Simulation summary

DD-PBE0 on HSE06 geometries run on gallium mononitride, vacancy on the nitrogen sublattice complexed with gallium-site iron (V_{N}–Fe_{Ga}), charge +3, spin 5/2, about C3v symmetry, nucleus: Ga with 4 N at 1.93 to 1.95 Å, 5.0 Å from the atom with the most spin, mean of 3 alike finished: ⁶⁹Ga quadrupole coupling constant = -8.19 MHz, Voronoi spin population of the atom = 0.000 electrons
HSE run on indium gallium zinc oxide (#10), oxygen self-interstitial complexed with zinc-site aluminum (O_{i}–Al_{Zn}), Ga and Zn ordered in rows, charge 0, spin 1/2, about C1 symmetry, nucleus: Ga with 5 O at 1.82 to 2.18 Å, 1.82 Å from the atom with the most spin (remark: this charge is never the stable one) finished: ⁶⁹Ga quadrupole coupling constant = -38.2 MHz, electric field gradient asymmetry parameter = 0.43, Voronoi spin population of the atom = -0.006 electrons, s-orbital spin population in the atom's PAW sphere = -0.004 electrons, l = 1 component of the spin population in the atom's PAW sphere = -0.006 electrons, integrated d spin density inside the atomic PAW sphere = 0.002 electrons
PBEsol on HSE06 geometries run on beta-Ga2O3 (C2/m), P on O's site, charge +2, spin 1/2, on the O site with 3 Ga at a mean 1.91 Å, about C1 symmetry, nucleus: Ga with 5 O at 1.92 to 2.09 Å and 1 P at 2.38 Å, 2.38 Å from the atom with the most spin (remark: this charge is never the stable one) finished: ⁶⁹Ga quadrupole coupling constant = -15.6 MHz, Voronoi spin population of the atom = 0.041 electrons